- γ-CuTi-type TiAg, +0.8% isotropic strain within the (110) plane: EAM (force field) strain-induced change in total energy 0.530 meV/atom, average in-plane stress (tensile positive) 0.489 GPa
- cubic perovskite rubidium zinc fluoride, +1% isotropic strain within the (111) plane: SevenNet-l3i5 (machine-learned potential) strain-induced change in total energy 1.144 meV/atom, average in-plane stress (tensile positive) 1.236 GPa
- ordered HgS0.5Te0.25Se0.25 (space group #115), +3.6% isotropic strain within the (110) plane: Stillinger-Weber (force field) strain-induced change in total energy 13.70 meV/atom, average in-plane stress (tensile positive) 2.139 GPa
- KCuMoN2 (space group P-4m2), -1.5% uniaxial strain along [100]: SevenNet-l3i5 (machine-learned potential) strain-induced change in total energy 0.485 meV/atom, stress along the uniaxial loading direction (positive for tension) -0.620 GPa